Calculated properties

We ran LAK ΔSCF on r2SCAN geometries on a Ga atom (with a share of the trapped electrons; neighbours O at 1.85, 1.88 and 1.94 Å; nearest metal In at 2.69 Å; 3.0 Å from the defect) at interstitial H (charge -1; as a hydroxyl; nearest metals Ga at 2.4 Å, Zn at 2.7 Å, In at 2.7 Å, Ga at 2.9 Å and Ga at 3.0 Å) in InGaZnO$_4$ in the amorphous state (remark: not checked against measurements; a learned potential made the glass; metals trap two of the electrons, and in HSE06 such forms are almost never as stable as charge +1; includes a lasting rearrangement of the glass; without the cell's charged background, about 0.2 eV higher per unit of positive charge) and found that its Ga 2p XPS binding energy shift vs. the mean over Ga atoms in the defect-free film is -0.60 eV.